First-principles data

chromium niobium nitride CrNbN₂ (P4/mmm), uniaxially strained by +1.6% along [001]
functional: PW91
net spin moment: 0.60 μB/atom

CrFeNiZn intermetallic (P4mm)
functional: PW91
net spin moment: 1.72 μB/atom

LiVO2 (I41/amd)
functional: DFT (PBE)
net spin moment: 0.00 μB/atom

vanadium tungsten tin silicide V₄W₄SnSi₃ (P4̄3m)
functional: DFT (PBE)
net spin moment: 0.30 μB/atom